[PBEsol ΔSCF on r²SCAN+rVV10 geometries] clean Ru(0001) surface, C atom (in C14H17Ru; bonded to H, 2 C and Ru, and to 2 Ru of the surface) of the adsorbed product of the step Ru(EtCp)2 → C14H17Ru* + H* (Ru(EtCp)2 dissociates at a C-H bond of an ethyl's CH3), coverage 0.99 per nm² (remark: not checked against measurements; the product may have lower forms): ΔEB(C 1s) after adding the work function Φ of the adsorbate-free surface, relative to C bound to H, 2 C and Ru in gaseous (EtCp)2Ru (1.43, 1.43 and 2.18 Å from its non-H neighbors) = 0.76 eV
[HSE06 ΔSCF on r²SCAN+rVV10 geometries] α-cristobalite SiO2(101) with 4.9 single silanols per nm², C atom (in C5H9N2, which has no bond to the surface; bonded to H, C and N; one of 2 alike) of reacted 1,3-dimethylimidazol-2-ylidene (turned into C5H9N2 (with H from the slab, with no bond to the surface)), coverage 0.61 per nm² (remark: not checked against measurements; other products may be lower): core-level C 1s binding-energy shift (relative to C bonded to H, C and N in gaseous IMe) = 1.31 eV
[HSE06 ΔSCF on r²SCAN+rVV10 geometries] HfO2 (amorphous, 6.7 surface OH per nm²), C atom (in C5HF6O2; bonded to 3 F and C; one of 2 alike) of reacted hexafluoroacetylacetone (enol) (split into C5HF6O2 (on Hf) and H (on O)), coverage 0.84 per nm² (remark: not checked against measurements; one small patch, and a learned potential made the glass; other products may be lower): C 1s core-level shift with respect to the C atom of gaseous hexafluoroacetylacetone that is bonded to 3 F and C and lies 1.34, 1.34, 1.34 and 1.52 Å from its heavy neighbours = -2.16 eV
[PBEsol ΔSCF on r²SCAN+rVV10 geometries] Si(100)-(2×1), with one H on each dimer atom, C atom (in CH3In; bonded to 3 H and In) of reacted InMe3 (split into CH3In (on Si) and 2 × CH3 (on Si)), coverage 0.85 per nm² (remark: not checked against measurements; other products may be lower): EB(C 1s) − EB(C 1s, C bonded to 3 H and In in gas-phase InMe3) = -1.10 eV
[RPBE ΔSCF on r²SCAN+rVV10 geometries] O-covered Mo(110) (0.50 ML, threefold sites, 2×1), C atom (in C2H6N; bonded to 3 H and N; C-N 1.47 Å) of reacted Ta(NMe2)5 (split into C8H24N4Ta (on Mo and O) and C2H6N (on Mo)), coverage 0.89 per nm² (remark: not checked against measurements; other products may be lower): C 1s XPS chemical shift vs. C bonded to 3 H and N in gas-phase Ta[N(CH3)2]5 (adsorbate-free surface work function added) = -0.36 eV
[r²SCAN ΔSCF on r²SCAN+rVV10 geometries] (2×2)-O_fcc/Ir(111) at θ_O = 0.25, C atom (bonded to H, 2 C and Ru, and to Ir of the surface) of intact adsorbed RuCp2, coverage 0.98 per nm² (remark: not checked against measurements; partly dissociated, with a bond stretched by over 18%): ΔBE(C 1s) vs. C bonded to H, 2 C and Ru in RuCp2(g) after adding Φ of the adsorbate-free surface = 0.61 eV, initial-state part of the C 1s shift (relative to C bonded to H, 2 C and Ru in gaseous RuCp2, after adding the adsorbate-free surface's work function) = 2.78 eV, final-state (screening) part of the C 1s shift (relative to C bonded to H, 2 C and Ru in gaseous RuCp2, after adding the adsorbate-free surface's work function) = -2.17 eV
[HSE06 ΔSCF on r²SCAN+rVV10 geometries] Al2O3 (amorphous, 7.2 surface OH per nm²), C atom (bonded to 3 H and C) of intact adsorbed butanal, coverage 0.90 per nm² (remark: not checked against measurements; one small patch, and a learned potential made the glass; the surface is metastable, as it has a lower form): core-level C 1s binding-energy shift (relative to C bonded to 3 H and C in gaseous butanal) = -0.11 eV
[r²SCAN ΔSCF on r²SCAN+rVV10 geometries] β-Si3N4 (0001) facet functionalized with NH2 at 6.0/nm² and NH at 6.0/nm², C atom (in C7H13N2Zr; bonded to 3 H and N; one of 2 alike) of the adsorbed product of the step N-Zr(C5H5)(NMe2)2* + NH3 → N-Zr(C5H5)(NH2)(NMe2)* + HNMe2 (earlier: ZrCp(NMe2)3 binds at N-H and loses NMe2 as HNMe2), coverage 0.67 per nm² (remark: not checked against measurements; the product may have lower forms): C 1s core-level shift relative to C bonded to 3 H and N in gas-phase ZrCp(NMe2)3 = -1.15 eV, initial-state part of the C 1s shift (relative to C bonded to 3 H and N in gaseous ZrCp(NMe2)3) = -0.43 eV, final-state (screening) part of the C 1s shift (relative to C bonded to 3 H and N in gaseous ZrCp(NMe2)3) = -0.72 eV